Computed values

- He + O system (two neutral atoms in free space), lowest state found, E_int/V_nn, with V_nn the nuclear repulsion energy: scalar-relativistic r2SCAN (remark: not checked against measurements) ratio of the interatomic potential to the unscreened nuclear Coulomb repulsion at 0.05 Å 0.745, ratio of the interatomic potential to the unscreened nuclear Coulomb repulsion at 0.07 Å 0.673, ratio of the interatomic potential to the unscreened nuclear Coulomb repulsion at 0.1 Å 0.586, ratio of the interatomic potential to the unscreened nuclear Coulomb repulsion at 0.125 Å 0.526, ratio of the interatomic potential to the unscreened nuclear Coulomb repulsion at 0.15 Å 0.472, ratio of the interatomic potential to the unscreened nuclear Coulomb repulsion at 0.2 Å 0.378
- an adatom of N on free-standing monolayer 2H-MoTe2: dielectric-dependent range-separated hybrid r2SCAN (remark: the same atoms are lower as another defect; such values missed their lab check) (0/1-) thermodynamic transition level above the valence band edge 1.37 eV, (0/1-) thermodynamic transition level below the conduction band edge 0.53 eV, ε(0/-1) − E_vac -4.03 eV